r2SCAN+D3(BJ) gives a 2D form of HfSnPtSe₆ [R3] (number of layers: 1) a ΔEf of -0.67 eV per atom.

HSE gives Ag3HfF7 [Cm] a ΔEf of -2.42 eV per atom.

GGA-PBEsol gives Zr4NiGa [I422] a ΔEf of -0.40 eV per atom.

PET-OMAD-S (machine-learned potential) gives Ti₅WGe₂Si₂ [Cmmm] a ΔEf of -0.45 eV per atom.

r2SCAN-L predicts that HgZn₂Te₃ [Cc] (remark: doubtful: it includes the strain energy of another functional's geometry) has a ΔEf of -0.39 eV per atom.

r2SCAN+SOC predicts that La₃PdGa₃Ge₂ [P6̄2m] (remark: doubtful: it includes the strain energy of another functional's geometry) has a ΔEf of -0.82 eV per atom.

r²SCAN predicts that Ba₅SrS₅O [Cm] has a ΔEf of -2.44 eV per atom.

optB86b-vdW gives Ag₂Au₆InSb [C2] (remark: doubtful: it includes the strain energy of another functional's geometry) a ΔEf of -0.05 eV per atom.

GGA-PBEsol gives Mg₂ZnO₃ [C2/c] a ΔEf of -2.35 eV per atom.

optPBE-vdW gives TiTa2W4 [C2/m] (remark: doubtful: it includes the strain energy of another functional's geometry) a ΔEf of -0.05 eV per atom.

r²SCAN predicts that ordered BaAs₂.₅P₀.₅ [Cm] has a ΔEf of -0.78 eV per atom.

HSE gives NaMnCl3 [R-3] (remark: doubtful: it includes the strain energy of another functional's geometry) a ΔEf of -1.74 eV per atom. In experiments on it, the formation enthalpy is -214.5 kcal/mol (298 K, solution calorimetry).

r2SCAN+SOC gives Au4Cu5Zn [C2/m] (remark: doubtful: it includes the strain energy of another functional's geometry) a ΔEf of -0.09 eV per atom.

r²SCAN gives GdBiO₄ [P2₁/c] a ΔEf of -2.16 eV per atom.

PET-OMAD-S (machine-learned potential) predicts that Ba₄Ca₃MgGe₄ [Pm] has a ΔEf of -0.58 eV per atom.

r2SCAN+rVV10 predicts that ordered Sn₀.₅Ge₀.₅Se [P2₁/c] has a ΔEf of -0.34 eV per atom.

r²SCAN gives SrMgAgSn2 [I-4m2] a ΔEf of -0.47 eV per atom.

PET-OMat-S (machine-learned potential) predicts that Ni3AgSn3 [Cm] has a ΔEf of -0.10 eV per atom.

r²SCAN gives Al₄NPAs₂ [Pmm2] a ΔEf of -0.70 eV per atom.

r2SCAN+SOC gives CaIrSn [P-62m] a ΔEf of -0.58 eV per atom.

r²SCAN predicts that SnGeSTe [Pm] (remark: doubtful: it includes the strain energy of another functional's geometry) has a ΔEf of -0.21 eV per atom.

PET-OMAD-S+D3(BJ) (machine-learned potential) gives ordered MgSe₀.₂₅Te₀.₇₅ [Amm2] a ΔEf of -0.85 eV per atom.

r²SCAN predicts that AgGaS₂O₈ [C2/m] has a ΔEf of -1.47 eV per atom.

PET-OMat-S (machine-learned potential) predicts that Mn₃Ni [P6₃/mmc] has a ΔEf of -0.08 eV per atom.